DFT results

1. reaction Co(CO)3(NO)* → Co(CO)3* + NO* on Si-terminated CoSi2(111) whose surface already holds 5.4 CH3 per nm², surface cell area 1.12 nm²: harmonic transition-state theory on RPBE//rev-vdW-DF2 (remark: the surface itself rearranges; any barrier to entering the layer is left out; may be too fast, as any rise to the separated fragments isn't counted) log10(s_r) at 300 °C, with s_r the reactive sticking coefficient without blocking by the layer -15.9
2. MgO [Fm-3m], Li on Mg's site next to N on O's site, charge -1, spin 1/2, about C4v symmetry, nucleus: O with 1 Li at 2.04 Å and 5 Mg at 2.04 to 2.08 Å, 4.27 Å from the atom with the most spin: HSE06 ¹⁷O A-tensor eigenvalue of smallest magnitude -0.15 MHz, ¹⁷O principal hyperfine coupling constant (middle by magnitude) -0.15 MHz, largest-magnitude principal value of the ¹⁷O hyperfine tensor -1.03 MHz, core correction A_1c to the ¹⁷O Fermi-contact hyperfine coupling 0.12 MHz
3. AuAl2 [Fm-3m], dissolved Ni, rich limits set by the pure elements or spontaneous vacancies, ignoring other compounds: r2SCAN (remark: this method missed its lab check; this route is in doubt) equilibrium activation energy for diffusion by the Al vacancy mechanism, relative to its most stable site (Au-rich limit) 2.51 eV, activation energy for Al-vacancy-mediated diffusion at equilibrium under Al-rich conditions, referenced to the most stable site 5.42 eV
4. AlN, pair made of zinc replacing aluminum and beryllium replacing aluminum (ZnAl–BeAl), most stable configuration of each charge state: HSE06 (remark: the pair may not be bound; not checked against measurements) (-1/-2) double acceptor level above the valence band 1.74 eV, pressure coefficient of ε(-1/-2) − E_V 5 meV/GPa, pressure coefficient of the (-1/-2) transition level relative to the conduction band, as depth below the CBM 39 meV/GPa
5. amorphous SiO2 with 4.1 OH per nm², band of the O-H stretch of hydrogen-bonded OH bonded to Si (the higher in wavenumber of 2 such; one mode per cell) at the reacting site after the step O-H* + Si(nPr)(OMe)3 → O-Si(OMe)3* + C3H8, 1.5 nm² cell: PBEsol (remark: not checked against measurements; one small patch, and a learned potential made the glass; the product may have lower forms; rough, from few k-points) absolute IR intensity A per cell (E ∥ surface, both directions summed) 570 km/mol
6. bare Cu(111) slab, O atom (bonded to N, and to Cu of the surface) of intact adsorbed Co(CO)3(NO), coverage = 1.14/nm2: r2SCAN ΔSCF on r2SCAN+rVV10 geometries (remark: not checked against measurements) BE(O 1s) + Φ(adsorbate-free surface) − BE(O 1s, O bonded to N in Co(CO)3(NO) gas) -5.11 eV, O 1s BE shift, initial-state part (adsorbate-free surface WF added, reference: O bonded to N in gas-phase Co(CO)3(NO)) -1.82 eV, electronic relaxation part of the work-function-corrected oxygen 1s XPS shift vs. O attached to N in Co(CO)3(NO) vapour (Φ of the adsorbate-free surface added) -3.29 eV
7. clean TiN(100), Al atom (bonded to C and 2 Cl, and to N of the surface) of intact adsorbed AlMeCl2, coverage = 0.86/nm2: RPBE ΔSCF on r2SCAN+rVV10 geometries (remark: its lab check passed, but had no case like this; its calibration, in a metal, may not carry over) Al 2p3/2 core-level binding energy (CLBE, Fermi-level reference, aligned to one measured peak) 74.59 eV
8. ZrB2 [P6/mmm, no. 191], silicon diffusion via vacancies, Zr-site substitutional–vacancy pair, vacancy also on the Zr site: r2SCAN QTAIM charge of Si in the ground-state configuration 1.28 e, Si magnetic moment in the lowest-energy configuration 0 μ_B, ground-state relaxation volume -4.1 Å³, shortest Si-B distance in the lowest-energy state 2.03 Å
9. amorphous InGaZnO4 of low density (5.24 g/cm³), Zn atom (bonded to 5 O; 3.93 Å from the defect) at an O vacancy with one H 2.6 Å away (charge -1; as H on metal; the missing O was bonded to 2 In and 2 Zn; the metals nearest to the vacant site are In at 1.6 Å, In at 2.0 Å, Zn at 2.2 Å, Zn at 2.3 Å and Ga at 3.4 Å): r2SCAN (remark: not checked against measurements; a learned potential made the glass; metals trap two of the electrons, and in HSE06 such forms are almost never as stable as charge +1; without the cell's charged background, about 0.2 eV higher per unit of positive charge; with the core hole its sign may differ) initial-state Zn 1s core-level binding energy shift relative to the Zn average in the defect-free film 0.01 eV, defect-induced initial-state shift in the Zn 1s binding energy of the same atom 0.02 eV
10. tetragonal (P42/nmc) HfO2 co-doped with 6.25 at.% Y and 6.25 at.% P (cation basis), relaxed lattice parameters and positions (zero stress), one Hf28Y2P2O64 SQS, no configurational averaging: r2SCAN+rVV10 (remark: this method missed its lab check; the tetragonal cell is distorted, and is tetragonal only on average) ΔE vs. Pca2_1 -94.3 meV per formula unit
11. amorphous In-Zn oxide (In:Zn = 2:1), O atom (neighbours Zn at 2.03 Å (which has 4 O), In at 2.17 Å (5 O), In at 2.18 Å (5 O), In at 2.31 Å (5 O)), defect-free, quenched sample 4, 1 eV broadening, energy scale calibrated to ZnO's measured peak: LAK with a full core hole on r2SCAN geometries (remark: not checked against measurements; a learned potential made the glass) O K-edge σ_abs at peak 1 of 2 1.21 Mb, O K-edge XANES peak height (absolute cross section, 2nd of 2 peaks) 0.74 Mb
12. aqueous conversion of [Cu(C5H7O2)2(H2O)2] (octahedral, doublet, ligand bound by 4 carbonyl O) to [Cu(C5H7O2)2] (square planar, doublet, ligand bound by 4 carbonyl O), balanced by liquid water; ligand, in any protonation state: acetylacetonate: LC-ωPBE-D3(BJ)/SMD//B3LYP-D4 with no outer waters (remark: not checked against measurements) ΔG° at 25 °C -14.7 kJ mol⁻¹
13. monoclinic ZrO2 [P21/c], Sr on Zr's site next to Ta on Zr's site, charge -2, spin 1/2, about C1 symmetry, nucleus: Ta with 7 O at 1.95 to 2.27 Å, part of the defect and with the most spin: DD-PBE0 on HSE06 geometries (remark: transition-metal guests' couplings missed their lab check; the orbital term is left out, and may be large; the isotropic part lacks core polarization) A_dip(¹⁸¹Ta) (A∥ = A_iso + 2A_dip) -66.2 MHz
14. amorphous indium gallium oxide with an atomic In:Ga ratio of 1:1, O atom (bonded to 1 In and 2 Ga; 2.89 Å from the defect) at an O vacancy (charge +2; the missing O was bonded to 1 In and 2 Ga; nearest metals Ga at 1.8 Å, Ga at 2.3 Å, In at 2.5 Å, In at 3.1 Å and In at 3.4 Å): r2SCAN (remark: not checked against measurements; a learned potential made the glass; without the cell's charged background, about 0.2 eV higher per unit of positive charge; with the core hole its sign may differ) initial-state O 1s core-level binding energy shift relative to the O average in the defect-free film 0.28 eV, defect-induced initial-state shift in the O 1s binding energy of the same atom -0.17 eV
15. metathesis reaction AlHCl2 + SiH4 → AlH2Cl + SiH3Cl in the gas phase: transition-state theory with Eckart tunneling on PBE0-D3(BJ)//ωB97X-D3(BJ) (remark: not checked against measurements) log₁₀ of the rate coefficient in cm³ molecule⁻¹ s⁻¹ at 100 °C in the high-pressure limit -22.5, log₁₀ of the rate coefficient in cm³ molecule⁻¹ s⁻¹ at 200 °C in the high-pressure limit -20.5, log₁₀ of the rate coefficient in cm³ molecule⁻¹ s⁻¹ at 300 °C in the high-pressure limit -19.2, log₁₀ of the rate coefficient in cm³ molecule⁻¹ s⁻¹ at 400 °C in the high-pressure limit -18.2
16. clean h-La2O3(0001) surface, Cl atom (bonded to 2 La of the surface) of reacted SiH2Cl2 (split into ClH2Si (on La and O) and Cl (on La)), coverage = 0.83/nm2: PBEsol ΔSCF on r2SCAN+rVV10 geometries (remark: not checked against measurements; other products may be lower; a little less sure, as it converged slowly) chemical shift ΔE_b of the chlorine 2p3/2 binding energy relative to chlorine bonded to silicon in SiH2Cl2 vapour -3.97 eV
17. bare rhodium (111) substrate, band of the symmetric C-H stretch of CH3 bonded to Al (one mode per cell) at the reacting site before the step Cl* + AlMe2* → AlMe2Cl (earlier: AlMe2Cl monomer dissociates at its bond to Cl), cell area 1.0 nm²: rev-vdW-DF2 (remark: not checked against measurements) out-of-plane IR intensity per cell 5.6 km/mol
18. MgZnO2 [Pmc2_1, no. 26], interstitial boron atom (B_i), atomically ordered alloy: HSE06 (remark: a lower state may be missing; this method missed its lab check) highest thermodynamically stable charge state 3 e, lowest value of q among the stable charge states 0.00 e
19. cyclo[CH2CH2CH2CH2CH2](ads) on HfSi(210) (Si-terminated, axis convention b < c < a): r2SCAN+rVV10//rev-vdW-DF2 (remark: the same calculation in rev-vdW-DF2 missed its lab check) adsorption energy ΔE_ads (exothermic negative) -0.67 eV, formation energy with CH4(g) and H2(g) as reference states 3.26 eV
20. gaseous NiH(dmamp)⁻, doublet, anion of: (1-dimethylamino-2-methyl-2-propoxo)hydridonickel: ωB97X-D3(BJ) vibrational zero-point energy 5.564 eV
21. amorphous hydrogenated silicon carbonitride (a-SiCN:H) containing 21 at.% hydrogen (Si46N32C26H28 model), reaction Si-H + HBr → Si-Br + H2 of one molecule with one Si-H bond, single site chosen for low TS energy, bond length: 1.49 Å, attacked Si coordination: 1 H + 3 C, leaving H coordination: 1 Si: PBE0-D3(BJ) on r2SCAN+rVV10 geometries (remark: not checked against measurements; the glass is a bond-switching model; this glass's gap and easiest reactions may be those of defects) pre-reaction complex (PRC) formation energy from the free gas molecule and the empty glass host -0.30 eV
22. 4H-SiC, pair made of vanadium replacing silicon and sulfur replacing carbon, most stable configuration of each charge state: r2SCAN (remark: not checked against measurements) relaxation volume at charge +1, Fermi level at the top of the valence band 13.1 Å³, ΔV_rel (q = +1, E_F = E_C) 13.4 Å³, ∂E^f/∂ε_biax, (001) plane, tensile ε > 0, q = +1, E_F = VBM -471 meV/%, strain derivative of the defect formation energy under uniaxial tension along [100], charge state +1, Fermi level at the VBM -188 meV/%
23. NbN [P-6m2], dissolved Ge, rich limits set by the pure elements or spontaneous vacancies, ignoring other compounds: r2SCAN (remark: not checked against measurements) activation energy for interstitial diffusion at equilibrium under Nb-rich conditions, referenced to the most stable site 8.37 eV, activation energy for interstitial diffusion at equilibrium under N-rich conditions, referenced to the most stable site 10.02 eV
24. the aqueous cleavage of the Si-P bond of SiH2(OH)-PH2 (a cluster model of phosphorus-doped silicon) by F⁻ with NH4⁺, 3 further explicit waters, etchant at 1 mol/L, its parts already together, an alternative to the lowest path found, associative path: PBE0-D3(BJ)/SMD//B3LYP-D4 (remark: this method missed its lab check) activation free energy at 25 °C (largest rise from the reactants or any earlier minimum) 53.7 kJ mol⁻¹